First-principles data

The point defect Sr_Ag in ε-silver vanadium oxide (reservoirs: phases into which the host would decompose) was studied in r2SCAN with HSE06 band edges, where its formation energy at the VBM for charge state +1 equals -0.88 eV and its formation energy at the VBM for charge state 0 equals 0.99 eV.

Be vacancy in Ag2BeGeS4 in I-4 (in the growth that favours it most) was studied in r2SCAN with HSE06 band edges (remark: further charges may be stable), where its formation energy at the VBM for charge state +2 equals 1.10 eV, its formation energy at the VBM for charge state +1 equals 1.18 eV, its formation energy at the VBM for charge state 0 equals 1.66 eV and its formation energy at the VBM for charge state -2 equals 3.21 eV.

The point defect Al_Zn in Zn2WO4 in C2/c (under the most favorable growth conditions for the defect) was studied in r2SCAN with HSE06 band edges, where its formation energy at the VBM for charge state +1 equals 1.14 eV and its formation energy at the VBM for charge state 0 equals 2.42 eV.

The point defect Ba_Rb in Rb2Li14Pb3O14 in Immm (under the most favorable growth conditions for the defect) was studied in r2SCAN with HSE06 band edges (remark: further charges may be stable), where its formation energy at the VBM for charge state +1 equals -1.56 eV.